Calculated properties

tetragonal SrTiO3 (space group I4/mcm), vacancy of Sr next to interstitial H, charge 0, spin 1/2, about C1 symmetry, nucleus: O with 2 Ti at 1.88 to 1.98 Å and 3 Sr at 2.70 to 2.78 Å, 2.76 Å from the atom with the most spin by hybrid DFT (HSE06) (remark: this charge is never the stable one; some of the distortion may be the host's own; the sign means little, as η is near 1) → ¹⁷O CQ -1.16 MHz, quadrupolar asymmetry parameter ηQ 0.90